Relaxed structures from a DFT study of gaseous Nb(O)HEt2; name: diethylhydridooxoniobium

They can include metastable forms and fragments. An ion may have rearranged or come apart. Learned potentials proposed many of the starting structures.

The neutral form of Nb(O)HEt2 (4 C, 11 H, 1 Nb and 1 O atoms, singlet), relaxed in ωB97X-D3(BJ):
17
pbc="F F F"
Nb 0.521 0.309 0.122
O 2.036 -0.076 0.75
H 0.494 2.074 -0.263
C 0.805 -0.159 -2.331
C 0.094 -1.138 -1.414
H 0.22 0.156 -3.207
H 1.801 -0.494 -2.65
H 1.014 0.863 -1.847
H -0.971 -1.268 -1.649
H 0.589 -2.112 -1.322
C -0.821 0.801 2.189
C -0.94 -0.527 1.463
H -0.282 0.737 3.144
H -0.229 1.596 1.607
H -1.772 1.332 2.333
H -1.932 -0.699 1.023
H -0.626 -1.395 2.053

The cation of Nb(O)HEt2 (4 C, 11 H, 1 Nb and 1 O atoms, charge +1, doublet), relaxed in ωB97X-D3(BJ):
17
pbc="F F F"
Nb 0.697 -0.062 0.216
O 2.177 0.484 0.733
H -0.559 1.629 0.406
C 1.129 -1.336 -1.826
C 0.648 0.089 -1.902
H 2.168 -1.485 -2.146
H 0.473 -2.088 -2.286
H 1.172 -1.763 -0.729
H 1.365 0.791 -2.345
H -0.35 0.212 -2.348
C -0.967 0.098 2.077
C -1.366 1.176 1.057
H -1.838 -0.174 2.69
H -0.699 -0.919 1.662
H -0.172 0.425 2.769
H -1.708 2.076 1.587
H -2.172 0.846 0.385

The anion of Nb(O)HEt2 (4 C, 11 H, 1 Nb and 1 O atoms, charge -1, doublet), relaxed in ωB97X-D3(BJ):
17
pbc="F F F"
Nb 0.723 0.286 -0.06
O 2.211 0.073 0.792
H 0.279 2.075 -0.415
C 0.85 -0.345 -2.603
C 0.181 -1.255 -1.569
H 0.252 -0.134 -3.507
H 1.836 -0.719 -2.923
H 1.059 0.704 -2.214
H -0.9 -1.387 -1.756
H 0.657 -2.245 -1.508
C -0.914 0.856 2.662
C -0.861 -0.097 1.46
H 0.015 0.788 3.256
H -0.996 1.905 2.329
H -1.76 0.662 3.357
H -1.809 -0.019 0.883
H -0.822 -1.147 1.817

The neutral form of NbHEt2 (4 C, 11 H and 1 Nb atoms, triplet), relaxed in ωB97X-D3(BJ):
16
pbc="F F F"
Nb -0.309 -0.253 -0.254
H -1.486 -1.217 -1.224
C 1.645 -0.365 -1.82
C 1.768 -0.763 -0.358
H 0.572 -0.073 -2.121
H 1.85 -1.177 -2.532
H 2.23 0.52 -2.105
H 2.055 -1.814 -0.202
H 2.432 -0.104 0.222
C -1.774 0.257 1.713
C -1.049 1.354 0.951
H -1.442 0.124 2.752
H -1.62 -0.789 1.256
H -2.871 0.336 1.693
H -1.717 2.091 0.481
H -0.283 1.873 1.549

The cation of NbHEt2 (4 C, 11 H and 1 Nb atoms, charge +1, doublet), relaxed in ωB97X-D3(BJ):
16
pbc="F F F"
Nb 0.924 -0.001 0.291
H 1.518 -1.636 0.324
C 0.047 -0.165 -1.976
C 0.944 0.962 -1.556
H -0.022 -1.001 -1.164
H -0.999 0.123 -2.15
H 0.422 -0.78 -2.806
H 1.955 0.934 -2.002
H 0.509 1.971 -1.592
C -1.077 -0.502 1.588
C -0.161 0.628 1.954
H -2.049 -0.191 1.183
H -1.208 -1.27 2.363
H -0.627 -1.182 0.752
H -0.591 1.639 1.908
H 0.415 0.469 2.883

The anion of NbHEt2 (4 C, 11 H and 1 Nb atoms, charge -1, quartet), relaxed in ωB97X-D3(BJ):
16
pbc="F F F"
Nb -0.229 0.356 -0.768
H -1.214 -0.775 -1.873
C 2.003 -0.606 -1.848
C 1.829 -0.324 -0.353
H 1.089 -0.334 -2.459
H 2.157 -1.675 -2.074
H 2.822 -0.036 -2.32
H 1.966 -1.23 0.267
H 2.531 0.451 0.009
C -1.948 0.089 1.948
C -1.484 1.13 0.916
H -1.086 -0.386 2.453
H -2.512 -0.728 1.464
H -2.6 0.496 2.751
H -2.373 1.614 0.45
H -0.95 1.958 1.435

The neutral form of Nb(O)HEt (2 C, 6 H, 1 Nb and 1 O atoms, doublet), relaxed in ωB97X-D3(BJ):
10
pbc="F F F"
Nb -1.039 0.236 1.014
O -1.634 1.791 0.78
H -2.268 -0.882 1.765
C 1.159 0.029 -0.185
C -0.145 -0.394 -0.828
H 1.897 -0.765 -0.069
H 1.618 0.9 -0.651
H 1.033 0.388 0.905
H -0.219 -1.468 -1.008
H -0.402 0.165 -1.723

The cation of Nb(O)HEt (2 C, 6 H, 1 Nb and 1 O atoms, charge +1, singlet), relaxed in ωB97X-D3(BJ):
10
pbc="F F F"
Nb -1.508 -0.1 0.223
O -1.8 1.511 0.051
H -1.314 -0.214 1.945
C 0.899 -0.023 0.186
C 0.158 -0.36 -1.051
H 1.538 -0.808 0.585
H 1.388 0.948 0.178
H 0.185 0.101 1.133
H 0.235 -1.401 -1.377
H 0.219 0.346 -1.872

The anion of Nb(O)HEt (2 C, 6 H, 1 Nb and 1 O atoms, charge -1, triplet), relaxed in ωB97X-D3(BJ):
10
pbc="F F F"
Nb 1.401 1.192 0.376
O 2.31 0.396 1.612
H 1.99 2.888 -0.228
C -0.841 -1.166 0.048
C -0.452 0.218 -0.489
H -0.036 -1.89 -0.114
H -1.752 -1.586 -0.408
H -1.008 -1.133 1.13
H -0.318 0.163 -1.584
H -1.294 0.919 -0.344
